{"compound": "MgCu2SiS3Se", "space_group": "Cm", "system": "tellurium on the sulfur site (TeS) (site 2 of 2), on 1 of 12 sublattice sites", "method": "DFT-LDA", "remark": "doubtful: it includes the strain energy of another functional's geometry", "ΔE_sub [eV]": 1.6}
{"compound": "HfZr3MoC5", "space_group": "R3m", "system": "F substituting for C (site 3 of 5), 1 in 15", "method": "DFT (PBEsol)", "ΔE_sub [eV]": -3.3}
{"compound": "Ca2PtNiN", "space_group": "P4/mmm", "system": "tin on the platinum site (SnPt), on 1 of 6 sublattice sites", "method": "rev-vdW-DF2", "remark": "doubtful: it includes the strain energy of another functional's geometry", "ΔE_sub [eV]": 1.0}
{"compound": "Ti3Pd5", "space_group": "P4/mmm", "system": "tantalum on the titanium site (TaTi) (next to 9 Pd and 5 Ti), on 1 of 12 sublattice sites", "method": "DFT (PBEsol)", "ΔE_sub [eV]": 0.8}
{"compound": "Ga7As4Sb3", "space_group": "P1", "system": "germanium on the antimony site (GeSb) (site 1 of 3), on 1 of 6 sublattice sites", "method": "DFT (PBEsol)", "remark": "doubtful", "ΔE_sub [eV]": 0.4}
{"compound": "Ti2MnPt2CuAl2", "space_group": "P-4m2", "system": "germanium on the aluminum site (GeAl), on 1 of 8 sublattice sites", "method": "DFT (PBEsol)", "ΔE_sub [eV]": 1.1}
{"compound": "SrIrIn2", "space_group": "Cmcm", "system": "barium on the strontium site (BaSr), on 1 of 8 sublattice sites", "method": "r2SCAN meta-GGA", "ΔE_sub [eV]": 0.2}
{"compound": "Sn2Ge2SSe7", "space_group": "Pm", "system": "Al substituting for Ge (next to 2 S and 4 Se), 1 in 4", "method": "r2SCAN+D3(BJ)", "remark": "doubtful: it relaxed to a cell whose proportions differ from the given one's by over 8%", "ΔE_sub [eV]": -1.5}